According to harmonic transition-state theory on optB88-vdW//rev-vdW-DF2, the surface reaction CHCCHCH(O)CCHC_ads → CHCCH(O)CHCCH_ads + C_ads over Rh(100) (remark: the same calculation in rev-vdW-DF2 missed its lab check on barriers) has a log₁₀ of the forward rate constant k_f (s⁻¹) at 200 °C of 2.8, a log₁₀ of the forward rate constant k_f (s⁻¹) at 300 °C of 4.6, a log₁₀ of the forward rate constant k_f (s⁻¹) at 400 °C of 5.9 and a lg(k_rev/s⁻¹) at 300 °C, site-normalised, unit coverages of -3.4.
At the harmonic transition-state theory on r²SCAN+rVV10//rev-vdW-DF2 level, the decomposition of surface-bound MoCl5 to surface-bound MoCl4 and Cl on Mo(321) already carrying 7.2 Cl adatoms per nm² (slab area 1.11 × 10⁻¹⁴ cm² per cell) (remark: the same calculation in rev-vdW-DF2 missed its lab check on clean surfaces' barriers; the layer rearranges into a higher form than its reference, and a lower one may exist; the barrier may be too high, as the path starts above the reactants' lowest state; no saddle was found on the path) shows a log₁₀ of the forward rate constant k_f (s⁻¹) at 200 °C of 10.4, a log₁₀ of the forward rate constant k_f (s⁻¹) at 300 °C of 10.9 and a log₁₀ of the forward rate constant k_f (s⁻¹) at 400 °C of 11.3.
At the r²SCAN+rVV10 level, a polar o-phase (Pca21) Hf0.5Zr0.5O2 (111) film with 6 layers of metal ions and vacuum on both sides (polar axis c, Hf and Zr in alternate planes, with 1 × (OH⁻ added on the positive face and H⁺ added on the negative face), doped with 2 N for O and 1 O vacancy per 45 Å² cell, dopants in the middle layers) (remark: not checked against measurements) shows a ΔE_sol (reactant NH3, product H2O) of 3.211 eV per N.
At the r²SCAN+rVV10 level, the etch step (*Ge)SiH2(OH) + H2O(g) → *GeH + SiH2(OH)2(g) (H2O breaking the last Si-Ge back bond) on Ge(111) surface with each topmost Ge atom bonded to one H atom (simulation box with 1.25 nm² in-plane area) shows a Si-O distance at the transition state (a bond that the reaction forms) of 1.83 Å, a Ge-H distance at the transition state (a bond that the reaction forms) of 2.34 Å, a scissile O–H bond length in the transition structure of 1.00 Å and a scissile Si–Ge bond length in the transition structure of 3.00 Å.
At the r²SCAN molecular dynamics level, the recoil ejection of H3O from the surface of (101) surface of α-cristobalite SiO2 bearing 4.9 single silanols per nm², with 2.5 HCl per nm² added (kick along the outward normal to the group H3O as a whole, which has no covalent bonds to the surface and whose O lies 0.99 Å below the highest atom, 1.63 nm² cell at 0 K, one trajectory after a recoil of 1.678 eV, the departing fragment being the kicked atoms with any ligands that hung on them, less any that have broken away) (remark: may be off, as the trajectory didn't conserve energy well) shows a m_sph of the departing fragment at t = 13.3 fs of 0.00 Bohr magnetons, a m_sph of the departing fragment at t = 26.8 fs of 0.00 Bohr magnetons, a m_sph of the departing fragment at t = 40.48 fs of 0.00 Bohr magnetons, a m_sph of the departing fragment at t = 57.08 fs of 0.00 Bohr magnetons, a m_sph of the departing fragment at t = 76.22 fs of 0.00 Bohr magnetons and a m_sph of the departing fragment at t = 96.54 fs of 0.00 Bohr magnetons.
At the DFT-r2SCAN level, an O atom (neighbours Ga at 1.79 Å (which has 4 O), Ga at 1.82 Å (5 O)) in a-Ga2O3 (defect-free quenched configuration #6) (remark: not checked against measurements; a learned potential made the glass) shows an initial-state chemical shift of the O 1s binding energy from its mean in the defect-free film of -0.75 eV.
At the r²SCAN+rVV10 level, the reaction Sb(CH3)3(g) → Sb(CH3)2* + CH3* (dissociative adsorption; Sb(CH3)2 goes to the Sb atom and CH3 to the Ga atom) at two bonded surface atoms (bare Ga and bare Sb) on clean (110) surface of GaSb (slab model with a 1.58 nm² lateral cell) shows a r(Sb-Sb), bond formed, in the product geometry of 2.87 Å and a d(C-Ga) of the new bond, product of 1.97 Å.
At the DD-PBE0 on HSE06 geometries level, titanium at the hafnium position complexed with phosphorus at the silicon position (TiHf–PSi) in zircon-type HfSiO4 (charge -1, spin 1, about Cs symmetry, nucleus: O with 1 Si at 1.60 Å, 1 Hf at 2.12 Å and 1 Ti at 2.13 Å, 2.13 Å from the atom with the most spin) shows a ¹⁷O isotropic hyperfine coupling constant of 5.28 MHz, an anisotropic part b of the ¹⁷O hyperfine interaction (A∥ = a_iso + 2b) of -0.17 MHz, an electric quadrupole interaction constant eQV_zz/h of O-17 of -2.93 MHz and a net spin within the atom's Voronoi cell of 0.042 electrons.